{"formula": "IrNi2Y6", "sg": "Immm", "xc": "r2SCAN", "small-sphere absorption in water over the 400–700 nm range [μm²/μm³]": 16, "small-sphere absorption in water over the 700–1350 nm range [μm²/μm³]": 5.3}